Calculated properties

| Formula | Case | Method | Average two-dimensional elastic modulus E_2D [N/m] |
|---|---|---|---|
| GaS | sheet | PBEsol | 83.79 |
| gallium telluride (GaTe) | nanosheet | PET-OMat-S (machine-learned potential) | 53.27 |
| magnesium thioaluminate (MgAl2S4) | nanosheet | PBE+D3 | 114.3 |
| BiSbSeTe2 | sheet | PBEsol | 61.54 |
| SnSSe | sheet | PBE | 59.64 |
| CaI2 | sheet | PET-OMAD-S (machine-learned potential) | 15.13 |
| WS2 | sheet | PBE | 139.0 |
| molybdenum diselenide (MoSe2) | nanosheet | PET-MAD-S 1.6 (machine-learned potential) | 97.97 |
| zirconium disulfide (ZrS2) | nanosheet | PBE | 72.58 |
| gallium(III) telluride (Ga2Te3) | nanosheet | PET-MAD-S 1.6 (machine-learned potential) | 55.40 |
| S3SeTaW | nanosheet | PET-OMat-S (machine-learned potential) | 85.82 |
| InBr | sheet | LDA | 11.82 |
| Al3NP2 | nanosheet | RPBE | 68.85 |
| molybdenum ditelluride (MoTe2) | nanosheet | PET-OMAD-S (machine-learned potential) | 88.80 |
| SnBi2Te4 | sheet | PET-MAD-S 1.6 (machine-learned potential) | 55.11 |
| lead telluride (PbTe) | nanosheet | r2SCAN | 45.43 |
| indium monosulfide (InS) | nanosheet | PET-MAD-S 1.6 (machine-learned potential) | 56.65 |
| InSe | sheet | PBE | 47.07 |
| HfSSe | nanosheet | PBE | 72.88 |
| Ge2SSe | sheet | PBE | 22.80 |
| calcium thioaluminate (CaAl2S4) | nanosheet | SevenNet-l3i5 (machine-learned potential) | 89.43 |
| carbon (C) | nanosheet | PBE | 342.4 |
| ordered In0.5Ga0.5S | nanosheet | LDA | 67.31 |
| cadmium iodide (CdI2) | nanosheet | PBEsol | 24.75 |